{"formula": "W2TiGe6", "sg": "C222", "xc": "r²SCAN, with independent particles", "film's extinction coefficient k at 248 nm": 3.05, "film's refractive index n at 248 nm": 3.11}
{"formula": "SnBaS3", "sg": "Pnma", "case": "temperature: 300", "xc": "DFT-PBEsol", "lattice thermal conductivity along c at 300 K by the Boltzmann equation in PBEsol [W/(m K)]": 1.97}
{"formula": "GeSi2Te6", "sg": "C2/c", "xc": "strained cells' levels (r²SCAN, without spin-orbit coupling)", "holes' deformation potential [eV]": 2.4}
{"formula": "ordered CaHg0.5Cd0.5Se2", "sg": "I-42m", "case": "temperature: 300", "xc": "DFT (r2SCAN)", "lattice thermal conductivity along c at 300 K by the Boltzmann equation in r2SCAN [W/(m K)]": 0.68}
{"formula": "TcTa(211) surface", "sg": "Pm-3m", "xc": "DFT (r2SCAN)", "surface energy [J/m²]": 3.4}
{"formula": "BiNbO4", "sg": "Pnna", "case": "(001) surface", "xc": "DFT (r2SCAN)", "surface energy [J/m²]": 0.8}
{"formula": "ordered Hg0.2Cd0.8S(11-20) surface", "sg": "R3m", "xc": "r²SCAN+rVV10", "ionization potential [eV]": 6.1}
{"formula": "HfF4(110) surface", "sg": "C2/c", "xc": "DFT (r2SCAN)", "surface energy [J/m²]": 0.6}
{"formula": "Ta2Zn4O9", "sg": "P-3c1", "xc": "hybrid DFT (HSE06)", "lattice thermal conductivity in its best direction at 300 K by the Boltzmann equation in HSE06 [W/(m K)]": 3.03}
{"formula": "β-GeSe2", "sg": "P21/c", "xc": "r²SCAN+D4", "net moment [μB per atom]": 0.0}
{"formula": "tetradymite-type Bi2Te2Se", "sg": "R-3m", "case": "temperature: 300, bands: hse06, carriers: holes, doping: 19", "xc": "perturbation theory (r²SCAN)", "electronic permittivity, as AMSET was given it": 19.0}
{"formula": "wurtzite ZnTe", "xc": "DFT (r2SCAN)", "energy of formation [eV per atom]": -0.6, "measured": "ZnTe (F-43m): formation enthalpy -28.1 kcal/mol, or -0.609 eV/atom (298 K)"}
{"formula": "MnTi3", "sg": "Fm-3m", "xc": "DFT (r2SCAN)", "bulk modulus [GPa]": 90}
{"formula": "AgGaS2", "sg": "I-42d", "case": "temperature: 300", "xc": "Boltzmann equation in PET-MAD, on a structure that the potential relaxed and DFT didn't", "mean lattice thermal conductivity at 300 K by the Boltzmann equation in a learned potential [W/(m K)]": 0.91, "lattice thermal conductivity in its best direction at 300 K by the Boltzmann equation in a learned potential [W/(m K)]": 0.96, "lattice thermal conductivity in its worst direction at 300 K by the Boltzmann equation in a learned potential [W/(m K)]": 0.82, "ratio of the best direction's lattice thermal conductivity to the worst's at 300 K by the Boltzmann equation in a learned potential": 1.17, "mean lattice thermal conductivity with one isotope of each element at 300 K by the Boltzmann equation in a learned potential [W/(m K)]": 0.92, "mean width of the phonons, as a share of their frequency, at 300 K by the Boltzmann equation in a learned potential [%]": 4.06, "measured": "thermal conductivity 0.015 W/(cm K) (chalcopyrite)"}
{"formula": "ordered Hf0.2Ti0.8Te2", "sg": "C2/m", "xc": "r²SCAN+rVV10", "width of the hyperbolic range of photon energy [eV]": 0.00, "chroma C*": 3, "lightness L*": 65, "redness a*": 2, "yellowness b*": -3, "least plasma energy over polarisations [eV]": 1.69}
{"formula": "ordered Ga0.75Al0.25Sb", "sg": "P-43m", "xc": "DD-r²SCANH with spin-orbit coupling", "computed band gap [eV]": 0.8}